{"formula": "amorphous InGaZnO4 of low density (5.53 g/cm³)", "case": "Ga atom (neighbours O at 1.85, 1.87, 1.87 and 1.88 Å; nearest metal In at 2.93 Å; 3.9 Å from the defect) at an O vacancy holding two H (charge +1; as two H on metals; the missing O was bonded to 1 Ga and 2 Zn; nearest metals Zn at 1.8 Å, Ga at 2.2 Å, Zn at 2.5 Å, Zn at 3.3 Å and Ga at 3.7 Å)", "xc": "LAK on r2SCAN geometries", "remark": "a learned potential made the glass; the structure isn't a minimum in HSE06; the isotropic part lacks core polarization; this form is never the stable one in HSE06", "Ga-69 isotropic HFCC [MHz]": -31.5, "principal hyperfine parameter Aii(⁶⁹Ga), smallest by absolute value [MHz]": -30.2, "intermediate-magnitude principal value of the ⁶⁹Ga hyperfine tensor [MHz]": -31.8, "principal ⁶⁹Ga hyperfine coupling constant of largest magnitude [MHz]": -32.6}